## rhombohedral Co4Pd (10-11) surface in R-3m, film thickness 4.4 Å
PBEsol results
work function: 4.73 eV

## Hf2IrSi2, (100) film, roughly 8 angstroms thick, using the ordered phase's crystallographic axes
PBEsol results
work function: 4.43 eV

## Ni5SnAs2, (001) film, about 11 Å thick (on the ordered crystal's own axes), with Bi for the outermost As
AM05 results
work function: 3.94 eV

## triclinic Ag7Cu2 (100) surface in P-1, film thickness 19.2 Å
PBEsol results
remark: doubtful: a label or description may not fit the structure that was computed
work function: 4.31 eV

## RuIn3, (100) film, ca. 7 Å thick
HSE06 results
remark: doubtful: this k-mesh is coarse for a metal
work function: 3.98 eV

## monoclinic Ta4Nb2C5 (110) surface in C2/m, film thickness 4.5 Å
r2SCAN results
work function: 3.60 eV

## rhombohedral CaPtAl2 (11-20) surface in R3m, film thickness 8.6 Å
HSE06 results
work function: 3.89 eV

## PdNiCu in I4mm, (110) surface, 7.5 Å film
vdW-DF-cx results
work function: 4.83 eV

## cubic VMnRuCo (110) surface in F-43m, film thickness 6.2 Å
r²SCAN+rVV10 results
remark: doubtful
work function: 4.84 eV

## tin sesquioxide, phosphorus dopant on a tin site (6-fold site) in a sheet, site fraction 1/12
HSE06 results
remark: doubtful: the run may have ended in a false, metastable or unconverged electronic or spin state
work function: 3.27 eV

## tetragonal NbRu3Co2Al4 (110) surface in P4mm, film thickness 8.5 Å
HSE06 results
work function: 4.63 eV

## Sc3Ta2NbC6, (010) film, thickness ≈ 14 Å, indexed as {11-20} in the underlying hexagonal cell
HISS results
work function: 3.98 eV

## BaPdIn in P-62m, (10-10) surface, 13.4 Å film
PBEsol results
work function: 2.21 eV

## Ba2Fe2OSe2F2 in I4/mmm, (100) surface, 8.2 Å film
HSE06 results
work function: 3.21 eV

## LaAgPb, (11-20) film, thickness ≈ 7 Å, Mg substituted for the outermost Ag
HSE12+SOC results
remark: doubtful: this k-mesh is coarse for a metal
work function: 3.59 eV

## tetragonal Sc3Pd2Zn (110) surface in P4/mmm, film thickness 9.3 Å
HSE06 results
work function: 3.56 eV

## trigonal TiMo2RuN4 (11-20) surface in P-3m1, film thickness 5.7 Å
HSE06 results
work function: 4.15 eV

## hexagonal CaMg3 (10-11) surface in P6_3/mmc, film thickness 7.9 Å
HISS results
work function: 3.46 eV

## monoclinic CuGeSiP3 (010) surface in Cm, film thickness 5.6 Å
HSE06 results
work function: 5.48 eV

## Sr4In2Ga, (10-11) film, thickness ≈ 14 Å, indices referred to the ordered cell, La substituted for the outermost Sr
optB88-vdW results
work function: 2.41 eV

## LaCuNiGe2 in P4/nmm, (100) surface, 6.3 Å film
HSE06 results
work function: 3.86 eV

## tetragonal Y4CS3 (100) surface in I4/mmm, film thickness 13.4 Å
r²SCAN+D3(BJ) results
work function: 2.28 eV

## WPt2, (010) film, thickness ≈ 8 Å, Pd substituted for the outermost Pt
r2SCAN results
work function: 4.86 eV

## LaPdCuSn2 in P21/m, (100) surface, 9.1 Å film
r2SCAN results
work function: 4.13 eV

## Ti5In in Amm2, (010) surface, 4.4 Å film
PBEsol results
work function: 3.52 eV

## orthorhombic Mg3PdAu (110) surface in Cmcm, film thickness 9.0 Å
r2SCAN results
work function: 3.82 eV

## CeTeCl in P4/nmm, (100) surface, 6.6 Å film
PBEsol+D3(BJ) results
remark: doubtful
work function: 4.23 eV

## ZrTiCu, (110) film, thickness ≈ 9 Å, Li substituted for the outermost Cu
PBEsol results
work function: 3.44 eV

## monoclinic Mo3Al8 (100) surface in C2/m, film thickness 9.0 Å
r²SCAN+SOC results
work function: 4.10 eV

## D019 WIr3 (10-11) surface in P6_3/mmc, film thickness 12.9 Å
LDA results
work function: 4.92 eV

## tetragonal SrPdAl3 (100) surface in I4mm, film thickness 10.8 Å
optB86b-vdW results
work function: 3.88 eV

## trigonal SrLaCu2Sb2 (11-20) surface in P-3m1, film thickness 8.8 Å
PBEsol results
work function: 3.33 eV